crystal	symmetry	system	method	distance from the Ru atom to its nearest neighbour, P (charge -2) [Å]	displacement of the Ru atom from the lattice site (charge -2) [Å]
zinc-blende GaP	F-43m	Ru on Ga's site	r2SCAN meta-GGA	2.25	0.18